DFT results

At the WC level, Heusler MnPd2Ge (+3% (001) biaxial strain, out-of-plane dimension fixed) shows a magnetic moment of 1.05 μB per atom. As measured, unstrained MnPd2Ge (L2_1, Fm-3m) has a saturation moment per atom of 0.8 μB (additional phase present).
According to optB88-vdW, B27 TiSi ((001) plane strained biaxially by -1.5%) has a density of states within about 0.2 eV of the Fermi level of 0.319 states/eV per atom.
According to PET-MAD-S 1.6 (machine-learned potential), TiWO5 (Amm2, orthorhombic) (remark: without LO-TO splitting) has a highest zone-center phonon of 872 cm⁻¹.
According to PBEsol, NaAlTe2 (P3m1, trigonal) has a volume of 34.3 Å³ per atom.
According to LDA, Li4YSbO6 (C2, monoclinic) (remark: doubtful: it includes the strain energy of another functional's geometry) has a formation energy of -2.51 eV per atom.
According to PET-MAD-S 1.6+D3(BJ) (machine-learned potential), ordered SnS1.25Se0.75 (P3m1, trigonal) (remark: without LO-TO splitting) has a highest zone-center phonon of 354 cm⁻¹.
According to PBE, Pb3SnO (Pm-3m, cubic) has a volume of 26.4 Å³ per atom.
According to HSE06@PBE, Na2PbO2 (P212121) has a computed smallest direct gap of 3.348 eV.